HSE gives a pair made of a H interstitial defect and a H interstitial defect in rhombohedral perovskite LaAlO3 (remark: shallow levels aren't counted) a most positive stable charge state of 2 e and a q_min (most negative stable charge) of -2 e.

HSE predicts that Al on Ge's site next to Al on Ge's site in diamond-cubic Ge (Fd-3m) (remark: shallow levels aren't counted) has a most positive stable charge state of 0 e.